Simulation summary

| Compound | Symmetry | System | Theory | Remark | Result |
|---|---|---|---|---|---|
| monoclinic ZrO₂ | No. 14 | molybdenum substituting for zirconium, charge +1, spin 1/2, about C1 symmetry, nucleus: O with 1 Mo at 2.03 Å and 3 Zr at 2.20 to 2.33 Å, 2.03 Å from the atom with the most spin | PBEsol on HSE06 geometries | - | a_iso(¹⁷O) 1.33 MHz; axial component of the ¹⁷O hyperfine tensor, (A∥ − A_iso)/2 -3.44 MHz; quadrupolar coupling constant χ of oxygen-17 -2.39 MHz; spin density integrated over the atom's Voronoi cell 0.021 electrons |
| V2AlC | P63/mmc | interstitial Ga | RPBE on r²SCAN geometries | not checked against measurements | Ga defect formation energy (reference: elemental bulk Ga) 3.07 eV |
| luzonite Ga3AlAs4 | P-43m | In on Al's site, an ordered alloy | DFT-r2SCAN | - | Bader charge of the In atom in charge state 0 0.82 e |
| gas-phase ion-pair formation e⁻ + Hf(allyl)(NMe2)3 → Hf(NMe2)3⁺ + allyl⁻ + e⁻ | - | - | PBE0-D3(BJ)//ωB97X-D3(BJ) | not checked against measurements | thermochemical reaction threshold ΔE(0 K) 7.70 eV |
| silanol-terminated SiO₂(101) in the α-cristobalite structure, αOH = 4.9 OH/nm² (single silanols only) | - | reaction O-V(NMe2)3* → O-VH(NMe2)2* + MeN=CH2 (β-hydride elimination; following O-H* + V(NMe2)4 → O-V(NMe2)3* + HNMe2; the grafted V is bonded to one O of the surface), surface cell area 1.63 nm² | HSE06-D3(BJ)//r²SCAN+rVV10 | not checked against measurements; the reference surface isn't in its lowest form | energy cost of desorbing the gaseous product from the surface 0.78 eV |
| thermal ALD of RhSi on Si-terminated MnP-type RhSi(011) (axes b < a < c) from [RhCl(CO)2]2, then SiH2Cl2 | - | doses: 10 Pa for 2 s then 100 Pa for 10 s, with 5 s purges | a mean-field microkinetic model on RPBE//rev-vdW-DF2 (worse than guessing on published processes) | this model missed its lab check; growth from the precursor alone may be false; the model has no sink for the precursor's carbon, so any that stays limits growth; some by-products' volatility is assumed; saturation is unsure, as dense layers rebuild the surface; no growth of RhSi; that may be false, as this functional puts deposition too far uphill | net Rh growth per cycle at 100 °C 0.018 atoms/nm² |
| RhAl | Pm-3m | Ni migration by the vacancy mechanism, on Rh's site, paired with a vacancy of Rh | DFT-r2SCAN | this method missed its lab check; an upper bound | Ea for diffusion at constant cv 3.45 eV |
| Pt(MeCp)Me3 adsorbed on bare β-Si3N4(0001) | - | coverage 0.67 per nm², reacted: split into PtC9H15 (on N and Si) and H (on N), 3 Pt-C and 1 C-H bonds opened | rev-vdW-DF2//r²SCAN+rVV10 | not checked against measurements; the surface is metastable, as it has a lower form; other products may be lower | reactive adsorption energy E_ads vs. gas-phase adsorbate (more negative = stronger binding) -6.81 eV |
| cubic Ir | No. 225 | (111) cleavage through a layer of substitutional Hf on Ir sites, Γ_Hf = 3.91 nm⁻² (1 per 4 primitive 2D cells), cell charge q = 0, cleaved between atomic planes spaced by 2.22 Å | DFT-r2SCAN | this method missed its lab check | change in relaxed work of separation per Hf atom (bulk-to-surface segregation energy, negative if embrittling) -0.07 eV; relaxed (W_sep − W_sep,pure)/W_sep,pure -0.8 % |
| TiF₄* → TiF₃* + F* on Al-terminated Al₃Ti(110) with 17.1 Al/nm² preadsorbed | - | 1.4 nm² surface supercell | optB88-vdW//rev-vdW-DF2 | the same calculation in rev-vdW-DF2 missed its lab check on clean surfaces' barriers; a structure isn't fully relaxed; DFT didn't follow the whole path | forward activation barrier from the adsorbed reactant 0.09 eV; ETS − E(gas-phase reactant) -0.50 eV |
| Ga-Zn-O in the amorphous phase (Ga:Zn at. ratio 5:1) | - | O atom (bonded to 3 Ga; 3.43 Å from the defect) at an O vacancy with one H 2.9 Å away (charge -1; as H on metal; the missing O was bonded to 3 Ga; the metals nearest to the vacant site are Ga at 1.6 Å, Ga at 1.6 Å, Ga at 2.1 Å, Ga at 3.4 Å and Ga at 3.4 Å) | HSE06 on r²SCAN geometries | such values missed their lab check; a learned potential made the glass; metals trap two of the electrons | ¹⁷O C_Q 6.09 MHz |
| rutile SnO2 | P42/mnm | P on O's site, net spin 0 μB at charge +7 and 1 μB at charge +6, in a metastable form at charge +6 | DFT-HSE06 | it has rearranged away from the named sites; one charge is never the lowest (negative U); an unsure charge correction; such values missed their lab check | E(q = +7, Req of q = +6) − E(q = +7, Req of q = +7) 0.87 eV; Huang–Rhys factor S for relaxation in charge state +7 from the geometry of charge state +6 31; effective vibrational quantum ħΩ at charge +7 along the generalized coordinate Q between charge states +7 and +6 22 meV; effective vibrational quantum ħΩ at charge +6 along the generalized coordinate Q between charge states +7 and +6 17 meV |
| BAs (F-43m) with C on 6.25% of the B sites (2.3×10²¹ cm⁻³) | - | periodic array of neutral dopants, at the undoped r2SCAN lattice, no spin-orbit coupling | TASK on r²SCAN geometries | the same calculation in HSE06 missed its lab check | theoretical band gap change of the undoped host at the same electron concentration in a jellium background -0.040 eV; conductivity effective mass of the undoped host with an equal electron concentration in jellium 0.386 mₑ; unscreened plasma energy ħω_p of the undoped host at the same electron density in jellium 2.85 eV |
| aqueous cleavage of the Si-Si bond of SiHF-Si on an edge of a ten-atom cage cut from silicon and capped with H, as on a (100) face (a cluster model of silicon) by acid hydrolysis with H3O⁺ | - | associative attack at 1 molar etchant, with 3 more water molecules included explicitly | ωB97M-V/C-PCM//B3LYP-D4 | this method missed its lab check; the change with temperature is unreliable; probably too high, as the hydronium must stay beside the bond | log10 of the per-bond transition state theory rate in s⁻¹ at 80 °C in 1 M etchant -16.0; log10 of the per-bond transition state theory rate in s⁻¹ at 160 °C in 1 M etchant -12.8 |
| metal-ferroelectric-metal stack of (111)-oriented Pca2_1 Hf₀.₅Zr₀.₅O₂ and Ir(111) electrodes at zero bias | - | 6 cation planes thick, ordered alloy, fcc Ir strained to fit the film, abrupt single-domain model, polarization counted from cubic fluorite, with 1/2 O removed for each outermost cation at its top interface, polarized away from the top interface | RPBE on r²SCAN+rVV10 geometries | not checked against measurements; includes any change in the interface's reconstruction | formation energy of the O-deficient interface from the stoichiometric one, referenced to O₂ at 0 K without correction 2.51 eV per O removed |
| HCOOH adsorbed on Rh(111) precovered with 2.5 Me-amd per nm² | - | 1.57 nm² cell, Me-amd: N,N'-dimethylacetamidinate | rev-vdW-DF2 | - | length of the longest O-C bond within the adsorbed species 1.34 Å; length of the C–H bond in the adsorbed state 1.12 Å; length of the O–H bond in the adsorbed state 1.01 Å |
| the gas-phase ion-pair formation e⁻ + TiCl3(hmds) → TiCl3⁻ + hmds⁺ (rearranged) + e⁻ | - | hmds: bis(trimethylsilyl)amido | ωB97M-V//ωB97X-D3(BJ) | not checked against measurements; far from the other functionals | thermochemical reaction threshold ΔE(0 K) 6.95 eV |
| the reaction Al(N(CH3)3)* → Al* + N(CH3)3* on Pt(111) | - | - | harmonic transition-state theory on rev-vdW-DF2 | this method missed its lab check on barriers | log10 k_fwd (s⁻¹) at 200 °C -1.5; log10 k_fwd (s⁻¹) at 300 °C 1.1; log10 k_fwd (s⁻¹) at 400 °C 3.0; log10 of the site-normalized backward rate constant in s⁻¹ at unit coverages, 300 °C 6.7 |
| gas-phase proton-transfer reaction Ta(OH)₃Br₂ + H₂O → Ta(OH)₄Br + HBr | - | - | ωB97X-D3(BJ) | - | TS entropy at 298 K and 1 bar relative to separated reactants (singlet pathway, step 2 of 2) -152.0 J/(mol K); ZPE contribution to ΔH‡ referenced to infinitely separated reactants (singlet channel, step 2 of 2) -7.4 kJ/mol |
| Si₀.₅Ge₀.₅(100)-(2 × 1) with singly H-capped dimer atoms and 4.9 × 10¹⁴ cm⁻² of H replaced by F | - | recoil ejection of F from the surface, F recoil perpendicular to and away from the surface, outermost site, 1 F–Si surface bond, cell area 1.22 nm², 0 K | HSE06 on r²SCAN geometries | not checked against measurements | energy required to fully detach neutral F without re-optimisation of any atomic positions 6.58 eV |
| Al_In defect near the interface between amorphous Al₂O₃ and the amorphous In₃GaZn₂O₈ beneath it | - | distance to interface 1 = 3.1 Å, in a-In₃GaZn₂O₈, O coordination number 4 | DFT-HSE06 | one site in one model | net spin magnetic moment in charge state 0 0.00 μ_B; distance from the Al atom to its nearest bonded neighbor, O, in the 0 charge state 1.752 Å; intrinsic atomic orbital (IAO) partial charge of Al in charge state 0 1.29 e |
| third intermediate in the aqueous cleavage of the Sn-O bond of SnF3-OSi(OH)3 (a cluster model of a silicate of Sn) by HF2⁻ | - | 3 further explicit waters, etchant at 1 mol/L, a path on which the metal first binds the new group; at this point: with the bond whole and a new group other than water on the metal | ωB97M-V/SMD//B3LYP-D4 | - | WBI of the Sn–O bond to the leaving group 0.37; IAO partial charge of the central Sn 2.14 e; net atomic charge of the leaving O from IAO population analysis -0.89 e |
| gaseous GaMe(dmae) | - | name: (2-dimethylaminoethoxo)(methyl)gallium | binary-encounter-Bethe (BEB) theory on G0W0 levels//ωB97X-D3(BJ) | not checked against measurements | E(σ_max) for electron-impact ionization 76 eV |
| a Ga dangling bond (backed by three N) near the interface of SiO2 on the polar faces of GaN | - | 0.7 Å into the GaN from interface 1, the Ga face, (0001), of GaN against SiO2, total charge 0, reaction: among the atoms of Ga-H + HF, a step that breaks Ga-O and F-H and forms Ga-F and H-H | DFT-r2SCAN | one path at one site in one model; the H2 is bound to the site; an end point may not be fully relaxed; the path dips below its end; not checked against measurements | ΔE of the final state (reference: passivated site alone at q = 0 and free HF) -0.88 eV |
| ordered Hf₀.₅Zr₀.₅O₂ | No. 2 | tungsten substituting for zirconium, ordered alloy | DFT-r2SCAN | this charge state isn't settled | Bader charge of the W atom in charge state -3 1.38 e; Bader charge of the W atom in charge state -4 1.15 e |
| bixbyite Y₂O₃ | - | germanium substituting for yttrium adjacent to silicon substituting for yttrium, ground-state structure at each charge state q | DFT-HSE06 | its two charges lie on unlike sites or axes; not checked against measurements | thermodynamic transition level ε(+2/0) relative to the valence band maximum at a hydrostatic volumetric strain of -1.5% 3.448 eV; thermodynamic transition level ε(+2/0) relative to the valence band maximum at a hydrostatic volumetric strain of +1.5% 3.253 eV; charge transition level ε(+2/0) relative to the VBM at -2% biaxial strain in the (001) plane, most favorable defect orientation 3.496 eV; charge transition level ε(+2/0) relative to the VBM at +2% biaxial strain in the (001) plane, most favorable defect orientation 3.232 eV; CTL (+2/0) from the valence band edge at -1% strain, [110] uniaxial loading, most favourable orientation 3.378 eV; CTL (+2/0) from the valence band edge at +1% strain, [110] uniaxial loading, most favourable orientation 3.352 eV |
| hexagonal ZnO (zinc oxide) | No. 186 | wurtzite phase, tensile loading along [0001] at a fixed pressure of −2 GPa, remaining stresses relaxed, stress and strain measured from the hydrostatically loaded crystal | DFT-r2SCAN | - | true stress in tension at 15% strain 24.7 GPa; true stress in tension at 15.6% strain 24.6 GPa; true stress in tension at 16.2% strain 24.6 GPa; true stress in tension at 17.5% strain 11.9 GPa |
| amorphous In-Ga-Zn-O (In:Ga:Zn = 10:1:1) | - | O atom (bonded to 3 In and 1 Zn; 2.43 Å from the defect) at interstitial H (charge -1; as a hydroxyl; nearest metals In at 2.3 Å, Zn at 2.4 Å, In at 2.5 Å, In at 2.7 Å and In at 2.9 Å) | DFT-r2SCAN | not checked against measurements; a learned potential made the glass; it may ionize in a larger cell; metals trap two of the electrons, and in HSE06 such forms are almost never as stable as charge +1; includes a lasting rearrangement of the glass; without the cell's charged background, about 0.2 eV higher per unit of positive charge; with the core hole its sign may differ | initial-state O 1s core-level binding energy shift relative to the O average in the defect-free film 0.27 eV; initial-state contribution to the O 1s binding energy shift, referenced to the same atom with no defect present -0.18 eV |
| baddeleyite-type HfO₂ | - | niobium substituting for hafnium adjacent to silicon substituting for hafnium, charge 0, spin 1/2, about C1 symmetry, nucleus: O with 3 Hf at 2.11 to 2.24 Å and 1 Nb at 2.21 Å, 2.21 Å from the atom with the most spin | PBEsol on HSE06 geometries | - | a_iso(¹⁷O) 1.02 MHz; axial component of the ¹⁷O hyperfine tensor, (A∥ − A_iso)/2 -3.94 MHz; quadrupolar coupling constant χ of oxygen-17 -1.21 MHz; spin density integrated over the atom's Voronoi cell 0.035 electrons |
| sapphire (Al₂O₃) | - | tantalum in an interstitial position | r²SCAN with HSE06 band edges | a lower state may be missing; the guest may have taken a host atom's site; spin-orbit coupling matters here, and is left out; less sure for a partly filled d or f shell; an unsure finite-size correction; the host's gap may be too narrow | (5+/4+) defect level above the top of the valence band 3.19 eV |
| Si₃H₈(a) → SiH₃SiH₂SiH₂(a) + H(a) on Si-terminated Mo₃Si(110) predosed to a coverage of 7.4 Br atoms/nm² | - | 1.35 nm² surface supercell | harmonic transition-state theory on RPBE//rev-vdW-DF2 | it may split as it lands; the layer rearranges into a higher form than its reference, and a lower one may exist; only an estimate, as no saddle converged; the reactant is unbound in this method, so this means little | log10 k_fwd (s⁻¹) at 200 °C -10.8; log10 k_fwd (s⁻¹) at 300 °C -7.0; log10 k_fwd (s⁻¹) at 400 °C -4.4 |
| reaction between H₂O₂ and Ga(OH)₂(NHGaF(OH)(H₂O))(H₂O) in water yielding GaF(OH)(OOH)(H₂O) and Ga(OH)₂(NH₂)(H₂O) | - | 1 mol dm⁻³ in pure water, undissociated forms, no explicit solvent | LC-ωPBE-D3(BJ)/SMD//B3LYP-D4 | checked against only a few measurements | G(products) − G(reactants) at 25 °C 14.9 kJ/mol |